Computed values

* Y<sub>4</sub>PtIn<sub>3</sub> (space group P4/mmm, No. 123), Pd incorporated on the Pt sublattice (Pd<sub>Pt</sub>), 1 out of 4: r2SCAN+SOC (remark: doubtful: it includes the strain energy of another functional's geometry) substitution energy 0.62 eV
* TaSi<sub>7</sub>C<sub>8</sub> (space group R3m, No. 160): PET-OMAD-S (machine-learned potential) bulk modulus 209 GPa